First-principles data

| Compound | Symmetry | System | Method | Remark | Result |
|---|---|---|---|---|---|
| orthorhombic Ba5 N6 Si2 | #19 | point defect N<sub>Si</sub>, Wyckoff position 4a (0.19, 0.38, 0.15) | HSE06 hybrid DFT | - | transition level (+1/-1) above E<sub>v</sub> 1.30 eV; transition level (+1/-1) below E<sub>c</sub> 1.17 eV; transition level (-1/-3) above E<sub>v</sub> 2.31 eV; transition level (-1/-3) below E<sub>c</sub> 0.16 eV |
| hexagonal B1 O9 Tb3 W1 | #173 | point defect V<sub>B</sub> | HSE06 hybrid DFT | 4f levels left out | transition level (-1/-3) above E<sub>v</sub> 2.79 eV; transition level (-1/-3) below E<sub>c</sub> 2.07 eV |
| zinc-blende Si<sub>0.5</sub>Ge<sub>0.5</sub> | - | point defect V<sub>Si</sub>, ordered alloy structure | r2SCAN meta-GGA | - | donor level (+1/0) above E<sub>v</sub> 0.04 eV; acceptor level (0/-1) above E<sub>v</sub> 0.22 eV; double acceptor level (-1/-2) above E<sub>v</sub> 0.65 eV; triple acceptor level (-2/-3) above E<sub>v</sub> 0.86 eV |
| tetragonal ordered Ba<sub>0.5</sub>Ca<sub>0.5</sub>Te<sub>2</sub> | #125 | point defect Br<sub>Te</sub> | HSE06 hybrid DFT | - | acceptor level (0/-1) above E<sub>v</sub> 0.07 eV; acceptor level (0/-1) below E<sub>c</sub> 0.79 eV |